Computed values

Task: estimate the ωB97M-V//ωB97X-D3(BJ) result for the gas-phase ion-pair formation e⁻ + W(OMe)4 → W(OMe)3⁺ + OCH3⁻ + e⁻ (remark: not checked against measurements).
Answer: thermochemical threshold energy at 0 K 8.00 eV

Q: What does DD-PBE0 give for a peroxo species hosting self-trapped holes (charge state +2) in amorphous In-Ga-Zn-O (cation composition 2:1:2) (remark: a learned potential made the glass; not checked against measurements, and a related check on crystals missed)?
A: The standard deviation over sites at the top of the valence band of the transition level (+2/0) is 0.27 eV and the standard deviation over sites at the top of the valence band of the transition level above valence band (+2/0) is 0.29 eV.

Task: estimate the rev-vdW-DF2 result for the band of the bend of OH bonded to Si (mixed with the Si-O stretch of OH bonded to Si; motion of the slab's own bonds; the 4th highest in wavenumber of 4 such; 3 modes per cell) on amorphous SiO2 with 4.1 OH/nm² (simulation cell of 1.5 nm²) (remark: such values missed their lab check in r2SCAN+rVV10; one small patch, and a learned potential made the glass; less sure, as it couples to atoms that were held).
Answer: harmonic wavenumber (intensity-weighted mean) 837 cm-1

Q: What does HSE06 (partly with r2SCAN force constants) + T-matrix and Boltzmann transport give for Hf(In) in ZnInGaO4 in #160 (ordered cell, q = +1, no phonon-electron scattering, n_def = 1e20 cm⁻³, isotropic average) (remark: the same calculation in r2SCAN missed its lab check on dopants that give free carriers; the defect's scattering is probably a little low; the real, disordered material conducts heat much less well)?
A: The lattice thermal conductivity at 200 K is 38.1 W/(m K), the lattice thermal conductivity at 400 K is 16.4 W/(m K) and the lattice thermal conductivity at 600 K is 10.5 W/(m K).

Q: What does ωB97M-V/SMD//B3LYP-D4 give for aqueous Si-Si hydrolysis in SiGeSn modeled as the Si(SiH3)(SnH3)(OH)-SiH3 cluster (3 additional explicit water molecules, pure water, direct pathway without an adduct) (remark: this method missed its lab check)?
A: The Gibbs energy barrier at 25 °C (largest rise from the reactants or any minimum reached first) is 115.9 kJ/mol and the log10 of the Eyring rate per bond in s⁻¹ (25 °C, in pure water) is -7.5.

Task: estimate the r2SCAN+rVV10 result for the Ta(110)/wz-GaN(0001)/Ta(110) heterostructure under short-circuit conditions (8 cation planes thick, bcc Ta strained to fit the film, single domain, planes counted from the interface that the polarization points away from) (remark: not checked against measurements; an interface reacted).
Answer: density of states at the Fermi level in cation plane 7 0.034 per eV per cation and density of states at the Fermi level in cation plane 8 0.13 per eV per cation

Q: What does optB88-vdW//rev-vdW-DF2 give for dissociation of adsorbed Al(CH3)I2 into adsorbed Al(CH3)I and an adsorbed I atom on Al-terminated γ-TiAl(110) (remark: the same calculation in rev-vdW-DF2 missed its lab check)?
A: The activation barrier from the adsorbed reactant is 0.02 eV and the energy of the transition state relative to the gas-phase reactant is -1.89 eV.

Q: What does DFT (PBEsol) give for Mg-doped polar orthorhombic ZrO2 (Pca2₁) with Mg on 3.12% of cation sites and charge-compensating vacancies on 1.56% of O sites ((111)-oriented film, ε = -3% (biaxial), one Zr31MgO63 special quasirandom structure, monodomain, x1 along the long cell axis, x3 along P referenced to fluorite) (remark: not checked against measurements)?
A: The piezoelectric constant e33 is -2.52 C/m², the piezoelectric constant e31 is -0.90 C/m², the piezoelectric constant e32 is -2.16 C/m², the piezoelectric constant e15 is -0.15 C/m² and the piezoelectric constant e24 is 0.83 C/m².

Task: estimate the B2GP-PLYP-D3(BJ)//ωB97X-D3(BJ) result for dissociative attachment of an electron to an isolated BBr3(thf) molecule to give atomic bromine and a BBr2(thf)⁻ anion made up of loosely bound fragments (thf: tetrahydrofuran) (remark: not checked against measurements).
Answer: thermochemical threshold energy at 0 K 3.23 eV

Q: What does rev-vdW-DF2 give for Ir(MeCp)(chd) adsorbed on Ir(211) (chd: 1,3-cyclohexadiene) (remark: some starts fell apart, so it may be short-lived)?
A: The shortest bond from adsorbate Ir to surface Ir is 2.60 Å, the shortest bond from adsorbate C to surface Ir is 2.12 Å, the longest C-C bond length within the adsorbate is 1.54 Å and the longest Ir-C bond length within the adsorbate is 2.27 Å.

Q: What does PBE0-D3(BJ) on r2SCAN+rVV10 geometries give for the reaction Al-O + H2O → Al-OH + H-O of one molecule with one Al-O bond in amorphous Al2O3 (at one 1.78 Å bond picked as typical, with the attacked Al bonded to 5 O, and the leaving O to 3 Al at angles of 129° and 136° to the bond) (remark: not checked against measurements; a learned potential made the glass; other bonds change too; the search is unsure in glasses with a metal)?
A: The energy of the molecule beside the bond before it reacts (relative to the free gas and the empty glass) is 0.16 eV.

Q: What does HSE06 on r2SCAN+rVV10 geometries give for monoclinic ZrO2, space group P21/c, with Sc on 6.25% and Ta on 6.25% of cation sites (zero stress, one Zr28Sc2Ta2O64 special quasirandom structure (SQS)) (remark: not checked against measurements)?
A: The energy relative to the polar Pca21 phase is -62.8 meV per formula unit.

Q: What does r2SCAN-D4/SMD//B3LYP-D4 with 12 explicit outer waters give for the aqueous half-reaction [VOCl(OH)(H2O)2] + H2O + H⁺ + e⁻ ⇌ [VCl(OH)2(H2O)3] (remark: the method's mean absolute error on like measurements is 0.30 V)?
A: The standard reduction potential vs SHE is 0.00 V.

Task: estimate the harmonic transition-state theory on optB88-vdW//rev-vdW-DF2 result for the reaction Ir(CO)* → Ir* + CO* on Al/Ir-terminated IrAl(110) (remark: the same calculation in rev-vdW-DF2 missed its lab check on barriers).
Answer: log10 of the forward rate constant in s⁻¹ (200 °C) 4.9, log10 of the forward rate constant in s⁻¹ (300 °C) 6.2, log10 of the forward rate constant in s⁻¹ (400 °C) 7.2 and log10 of the backward rate constant in s⁻¹ (300 °C, per site at unit coverages) 7.9

Task: estimate the DFT (PBEsol) result for F(C) in rocksalt TaC in #225 (remark: not checked against measurements).
Answer: isotropic principal value of the elastic dipole (positive if it expands the crystal) 10.5 eV

Task: estimate the optB86b-vdW result for a bilayer of α-In2Se3-type Ga2Se3 (fourfold side down) sliding from AbBcA BaAcB to AbBcA CbBaC stacking (stacking written from the bottom layer up, anion sites capitalized) (remark: not checked against measurements; rough, as the gap is nearly or fully closed).
Answer: change in the electrostatic potential step (vacuum above minus below) -29.2 mV and switchable 2D polarization (half the magnitude of the change in the vertical dipole per area) 0.129 pC/m

Q: What does PBEsol (partly with r2SCAN force constants) + T-matrix and Boltzmann transport give for H(C) in 4H-SiC in #186 (4H, [H_C(k)] = 1×10²⁰ cm⁻³, q = +1, H relaxed off-site, electron–phonon scattering not included, isotropic average) (remark: the same calculation in r2SCAN missed its lab check on dopants that give free carriers; the defect's scattering is probably a little low; from a small supercell, whose images affect the defect strongly; rough, as an atom is too loosely held to be harmonic)?
A: The reduction of the lattice thermal conductivity at 300 K is 72 % and the added thermal resistivity at 300 K is 6.1 m K/kW.

Q: What does rev-vdW-DF2 give for the reaction Ti(N(CH3)2)(Cp)* → Ti(N(CH3)2)* + (Cp)* on Si-terminated C49-TiSi2(021) (axes a < c < b) (remark: this method puts whole depositions too far uphill)?
A: The reaction energy (each species adsorbed separately) is 0.87 eV.

Task: estimate the DFT (r2SCAN) result for N(i) in Pd in #225 (most stable site without zero-point energy, N next to 4 Pd, N taken from NH3 with release of H2) (remark: this method missed its lab check on heats of solution; run without spin, though r2SCAN would give the crystal moments).
Answer: solution energy (without zero-point energy) 2.28 eV

Q: What does r2SCAN-D4//ωB97X-D3(BJ) give for the gas-phase dissociative ionization e⁻ + HfCl2(NEtMe) → HfCl2 + NEtMe⁺ (rearranged) + 2 e⁻ (remark: not checked against measurements)?
A: The thermochemical threshold energy at 0 K is 9.49 eV.

Task: estimate the r2SCAN+rVV10 result for the band of the C-C stretch of CH bonded to two C (mixed with the bend of CH bonded to two C; skeletal bend at CH bonded to two C; the 3rd highest in wavenumber of 3 such; one mode per cell) at the reacting site after the step OH* + aniline → NHPh* + H2O on (-111) facet of monoclinic HfO2 hydroxylated to 2.3 terminal and 2.3 bridging OH sites per nm² (simulation cell of 1.3 nm²) (remark: such values missed their lab check in r2SCAN+rVV10; the product may have lower forms).
Answer: harmonic wavenumber 1048 cm-1

Q: What does r2SCAN-D4//ωB97X-D3(BJ) give for dissociative electron capture by gaseous SiFCl2Br to give SiFClBr + Cl⁻ (remark: not checked against measurements)?
A: The thermochemical threshold energy at 0 K is 1.04 eV.

Q: What does DFT (r2SCAN) give for a Zn atom (neighbours O at 1.92, 2.01, 2.04 and 2.05 Å; nearest metal Ga at 2.81 Å; 2.71 Å from the defect) at an O vacancy holding one H (charge 0; as H on metal; the missing O was bonded to 1 Ga and 2 Zn; nearest metals Zn at 1.8 Å, Zn at 2.1 Å, Zn at 2.7 Å, Zn at 2.8 Å and Ga at 2.8 Å) in a-Ga-Zn-O (cation ratio Ga:Zn = 1:5) (remark: a learned potential made the glass; the structure isn't a minimum in HSE06; this form is never the stable one in HSE06)?
A: The net s spin on the atom (in its PAW sphere) is 0.002 electrons, the net p spin on the atom (in its PAW sphere) is 0.001 electrons and the net d spin on the atom (in its PAW sphere) is 0.003 electrons.

Task: estimate the DFT (PBEsol) result for Rh_2 cluster on the clean RuAl(110) surface (lowest-energy geometry found, no chemical reaction with the support) (remark: the same calculation in r2SCAN+rVV10 missed its lab check).
Answer: binding energy per atom against isolated adatoms (positive if bound) 0.17 eV, energy to detach one atom as an isolated adatom 0.34 eV, energy per atom relative to the bulk metal 0.79 eV and binding energy per atom against free atoms (positive if bound) 5.89 eV

Q: What does r2SCAN+rVV10//rev-vdW-DF2 give for the reaction Co(iPr-amd)2* → Co(CH3CH(CH3)NC(CH2)NCH(CH3)CH3)(iPr-amd)* + H* on Si-terminated CoSi2(111) precovered with 5.4 Cl per nm² (1.49 nm² cell, iPr-amd: N,N'-diisopropylacetamidinate) (remark: the same calculation in rev-vdW-DF2 missed its lab check on clean surfaces' barriers; the clean surface was searched harder than the layer; may be bound too weakly, as this method favours another spin; it binds differently on the clean surface)?
A: The energy of the transition state less that on the clean surface, both relative to the gas is 1.77 eV.

Task: estimate the DFT (r2SCAN) result for [1-210] symmetric tilt grain boundary with (20-23) boundary plane in hcp Os (remark: not checked against measurements).
Answer: work of separation 5.71 J/m²

Task: estimate the CCSD(T)//ωB97X-D3(BJ) result for H atom elimination from SiH3(CF3) upon gas-phase electron capture to leave the SiH2(CF3)⁻ anion (remark: not checked against measurements).
Answer: thermochemical threshold energy at 0 K 1.72 eV

Q: What does r2SCAN + Landauer transport give for substitutional S (Ni site) at the (111) twin boundary of NiSi in the MnP structure (solute coverage of 2.63 nm⁻²) (remark: this method missed its lab check on pure metals' clean boundaries; may not be converged)?
A: The specific resistance added to the clean boundary's is 0.25 fΩ m², the specific resistance is 1.81 fΩ m², the mean electron reflection probability is 52.5 % and the Landauer conductance per area is 0.2907 ×10¹⁵ S/m².

Q: What does DLPNO-CCSD(T)/CBS//B3LYP-D4 plus ωB97M-V/SMD solvation give for the aqueous cleavage of the Si-O bond of Si(CH3)3-OSi(OH)3 (a cluster model of a silylated oxide or low-k film) by water (3 further explicit waters, in pure water, direct path with no adduct) (remark: this method missed its lab check; the change with temperature is unreliable)?
A: The log10 of the Eyring rate per bond in s⁻¹ (80 °C, in pure water) is -11.6 and the log10 of the Eyring rate per bond in s⁻¹ (160 °C, in pure water) is -8.6.

Task: estimate the hybrid DFT (HSE06) result for O(N) in h-BN (at the measured lattice, charge 0, spin 1/2, about Cs symmetry, nucleus: N with 3 B at 1.42 to 1.47 Å, 1.47 Å from the atom with the most spin, mean of 2 alike).
Answer: principal ¹⁴N hyperfine value (smallest in size) 9.43 MHz, principal ¹⁴N hyperfine value (middle in size) 9.72 MHz, principal ¹⁴N hyperfine value (largest in size) 12.7 MHz and core-polarization part of the isotropic ¹⁴N hyperfine coupling 0.06 MHz

Q: What does r2SCAN+rVV10 give for Hf0.5Zr0.5O2 in space group Pca2₁ (No. 29) ((001) epitaxial film, +2% biaxial strain, alloy modeled by one Hf16Zr16O64 SQS)?
A: The mean Born effective charge of Hf is 5.24 e, the mean Born effective charge of Zr is 5.32 e and the mean Born effective charge of O is -2.64 e.

Q: What does r2SCAN+rVV10 give for the perovskite modification of SrTiO3 (stress-free, space group Cc, pseudocubic axes a ≤ b ≤ c) (remark: not checked against measurements; its symmetry isn't settled; from finite fields, so perhaps 2-3% low)?
A: The optical permittivity along a is 5.52, the optical permittivity along b is 5.55 and the optical permittivity along c is 5.55.